formula & space group & theory & formation energy per atom [eV/atom] & lab value \\
\hline
WTi$_{3}$C$_{4}$ & Pmm2 & r²SCAN+SOC & -0.2 & - \\
zinc tin diarsenide & R3m & r²SCAN+SOC & -0.2 & ZnSnAs2 (I-42d): formation enthalpy -58.6 kJ/mol, or -0.152 eV/atom \\
BaCdGa$_{3}$ & I$\bar{4}$m2 & PET-MAD-S 1.6 (machine-learned potential) & -0.5 & - \\
Ta$_{2}$TiVSi$_{4}$ & Pmm2 & HSE06 & -0.4 & - \\